First-principles data

At the rev-vdW-DF2 level, MoZrV₂Se₈ in P2/m (at 1 GPa) shows a net magnetic moment of 0.1 μB per atom.